Simulation summary

ordered Ta1.5Nb1.5C2N [C2, no. 5]
functional: BLYP
remark: doubtful: it includes the strain energy of another functional's geometry
energy of mixing ΔE_mix (reference states: TaNbN2 and TaNbC2, both in space group C2): -33.52 meV/atom